First-principles data

LDA run on CoNi3Si8 (Pmmm), neutral Ni interstitial (Ni_{i}), 24-atom host supercell finished: density of states within about 0.4 eV of the Fermi level = 0.241 states/eV per atom
PBE run on AlGaAs2 (P4/mmm) finished: density of states within about 0.4 eV of the Fermi level = 0.482 states/eV per atom
r2SCAN+SOC run on ThIrGa (P31m) finished: density of states within about 0.4 eV of the Fermi level = 0.584 states/eV per atom
PBE+D3(BJ) run on ScNbSe4 (P2/m), sheet, 1 layer finished: theoretical band gap = 0.00 eV
PET-OMat-S (machine-learned potential) run on ZrTiCu2 (Cm), Ag dopant on a Cu site (Ag_{Cu}) (site 1 of 3), on 1 of 12 sublattice sites (remark: doubtful: it relaxed to a cell whose proportions differ from the given one's by over 8%) finished: substitution energy = 0.46 eV
MACE-MPA-0 (machine-learned potential) run on In2AlSbAs2 (I-4m2), neutral Al-on-Sb antisite (Al_{Sb}), 30-atom supercell, -3% in-plane biaxial strain, (001)-oriented in the ordered crystal's frame, pure-element reservoirs finished: defect formation energy = 0.85 eV
PBE run on zinc-blende SnGe, neutral Sn-site vacancy (V_{Sn}), 32-atom host supercell finished: density of states within about 0.4 eV of the Fermi level = 0.326 states/eV per atom
r2SCAN+rVV10 run on NiRu(110) surface (P4/mmm), t_film = 9.0 Å (remark: doubtful: it includes the strain energy of another functional's geometry) finished: surface energy = 3.14 J/m2
MEAM (force field) run on fcc Co(111) surface, t_film = 6.0 Å finished: surface energy = 1.92 J/m2; vs measured: Co (Fm-3m): mean surface energy 2.282 J/m² (high temperature, near melting point)
PBE+D3(BJ) run on AlNbAs2Br2 (Pm), 2D sheet, layer number N = 1 finished: mean distance to the nearest neighbour = 2.529 Å, height between the outermost atoms = 3.365 Å, lattice constant a = 3.581 Å, lattice constant b = 6.345 Å
PBE run on CuPt (P4/mmm) finished: lattice constant a = 2.758 Å, lattice constant c = 10.92 Å
AM05 run on Mg3Au(0001) surface (P63/mmc), t_film = 8.5 Å finished: density of states within about 0.2 eV of the Fermi level = 0.390 states/eV per atom